Computed values

Within PBEsol, Sc5CoNi4 in P4/mmm is found to have a wavenumber of the lowest-lying optical phonon at the Brillouin zone centre (negative if imaginary) of 63.67 1/cm.
Within PBEsol, Ag$_{3}$Au$_{2}$Y$_{3}$ in P$\bar{6}$2m is found to have a wavenumber of the lowest-lying optical phonon at the Brillouin zone centre (negative if imaginary) of 58.39 1/cm.
Within SevenNet-0 (machine-learned potential), As$_{2}$LaZn$_{2}$ in P$\bar{3}$m1 is found to have a wavenumber of the lowest-lying optical phonon at the Brillouin zone centre (negative if imaginary) of 65.54 1/cm.
Within PET-MAD-S 1.6 (machine-learned potential), SiTaZr in P4/nmm is found to have a wavenumber of the lowest-lying optical phonon at the Brillouin zone centre (negative if imaginary) of 126.5 1/cm.
MoReS$_{3}$Se in P2/m was studied in rVV10, where its wavenumber of the lowest-lying optical phonon at the Brillouin zone centre (negative if imaginary) equals 24.76 1/cm.
Within PET-OMAD-S+D3(BJ) (machine-learned potential), As$_{2}$Hg in P$\bar{3}$m1 is found to have a wavenumber of the lowest-lying optical phonon at the Brillouin zone centre (negative if imaginary) of 69.51 1/cm.
Within PBEsol, LaMgNi$_{2}$P$_{2}$ in P$\bar{3}$m1 is found to have a wavenumber of the lowest-lying optical phonon at the Brillouin zone centre (negative if imaginary) of 117.5 1/cm.
GaAl2As3 in Pmn21 was studied in PBEsol, where its wavenumber of the lowest-lying optical phonon at the Brillouin zone centre (negative if imaginary) equals 58.51 1/cm.